Simulation summary

Compound	Case	Theory	Result
transition state for the gas-phase protolysis reaction RhF6 + HCOOH → Rh(HCOO)F5 + HF	quartet path, step 3 of 3	ωB97X-D3(BJ)	length of the Rh–F bond that is cleaved in the reaction 2.49 angstrom; Mayer bond order of the Rh–F bond broken in the reaction 0.25; length of the H–O bond that is cleaved in the reaction 5.38 angstrom; Mayer bond order of the H–O bond broken in the reaction 0.00; Rh-O internuclear distance for the bond formed in going from reactants to products 2.85 angstrom; Mayer bond order for the rhodium–oxygen bond established in the course of the reaction 0.11
protolysis reaction RhF6(g) + HN(CH3)2(g) → Rh(N(CH3)2)F5(g) + HF(g)	-	ωB97X-D3(BJ)	Rh–F interatomic distance for the bond that reacts in the first reactant 1.81 angstrom; Mayer bond index for the Rh-F bond that reacts in the first reactant 0.90; Rh Hirshfeld charge (first reactant) 1.05 e; reacting H-N bond distance in reactant 2 1.01 angstrom; H-N Mayer BO (reacting bond, reactant 2) 0.98